{"formula": "an O vacancy near the interface of SiO2 on Si3N4", "case": "1.4 Å into the amorphous SiO2 from interface 2, at a site bonded to 2 Si", "xc": "HSE06", "remark": "one site in one model; the defect moves or rebonds away from this site; this method missed its lab check", "transition level above valence band of amorphous Si3N4 (+2/0) [eV]": 0.40, "transition level below conduction band of amorphous Si3N4 (+2/0) [eV]": 4.05, "transition level above valence band of amorphous SiO2 (+2/0) [eV]": 2.73, "transition level below conduction band of amorphous SiO2 (+2/0) [eV]": 4.74}